DFT results

crystal  symmetry  theory  result
Ag3Cl2F  I4/mmm  r2SCAN  mean electron effective mass 0.35 electron masses
RbAg2PS4  I-42m  r2SCAN+rVV10  electron density of states mass 0.26 m_e; effective density of conduction states at 300 K 3.4e+18 per cm³; distance to the next conduction band 1.95 eV; hole mass 0.60 m_e; hole density of states mass 0.58 m_e; effective density of valence states at 300 K 1.1e+19 per cm³
C19H15BINO2  P-1  r2SCAN+rVV10  electrons per atom (filled shells, C 2p) 2.8; band centre from the valence band top (filled shells, C 2p) -4.81 eV; electrons per atom (filled shells, H 1s) 0.7; band centre from the valence band top (filled shells, H 1s) -6.03 eV; electrons per atom (filled shells, B 2p) 1.3; band centre from the valence band top (filled shells, B 2p) -5.07 eV
Sr2MgIn3Al4 intermetallic  P-4m2  r2SCAN  nearest neighbours (In–Al) 2.69 Å; nearest neighbours (Mg–Al) 2.82 Å; nearest neighbours (Sr–In) 3.51 Å
strontium silver germanide (SrAg6Ge2)  P4/mmm  r2SCAN  unscreened plasma energy of free electrons 5.33 eV; plasmonic quality −ε1/ε2 at 633 nm 0.47; sunlight absorbed by an opaque piece 36 %; daylight through a 10 nm film 29 %; width of hyperbolic range 0.00 eV; mean interband ε2 from 800 to 2500 nm 29
La6RhSb2  P-62m  r2SCAN+rVV10  states at Fermi level with spin-orbit coupling 0.90 per eV per atom
La5AuSn3  P63/mcm  r2SCAN  volume 31.9 Å³ per atom
Sr2Cu9Al intermetallic  Cmmm  r2SCAN  colour CIELAB (L*) 85; colour CIELAB (a*) 1; colour CIELAB (b*) 10; colour CIELAB (C*) 10
Sc2Ir3Si  R-3m  r2SCAN  bulk modulus 212 GPa
Sc2AlSi  Amm2  r2SCAN  mean Bader basin volume (Sc) 12.6 Å³; mean Bader basin volume (Al) 21.9 Å³; mean Bader basin volume (Si) 31.2 Å³
Cu2ZrSb2O4Se2  I4/mmm  r2SCAN  interband onset 0.70 eV; sunlight absorbed by an opaque piece 61 %; daylight through a 10 nm film 40 %; width of hyperbolic range 0.00 eV; mean interband ε2 from 800 to 2500 nm 6.0
La3IrNSe  P21/m  r2SCAN+rVV10  states at Fermi level with spin-orbit coupling 0.47 per eV per atom
C10H14INO3  P-1  r2SCAN+rVV10  bulk modulus 12 GPa
lithium copper uranium sulfide (Li2Cu2US4)  C2/m  r2SCAN shifted to the HSE06 gap  refractive index at long wavelengths 2.58; electronic permittivity 6.67; refractive index at 589 nm 2.95; birefringence at long wavelengths 0.402; birefringence at 589 nm 0.957; onset of direct absorption at 1 per μm 1.83 eV
Zr2NiPdCu2Ga2  P-4m2  r2SCAN  resistivity times mean free path along worst axis 20.5 ×10⁻¹⁶ Ω m²
strontium yttrium zirconium arsenide (Sr2YZrAs4)  P2/m  r2SCAN+rVV10  electrons per atom (filled shells, Y 4d) 2.0; electrons per atom (filled shells, Zr 4d) 2.7; electrons per atom (filled shells, As 4s) 1.7; band centre from the Fermi level (filled shells, As 4s) -9.68 eV; electrons per atom (filled shells, As 4p) 4.2; band centre from the Fermi level (filled shells, As 4p) -1.56 eV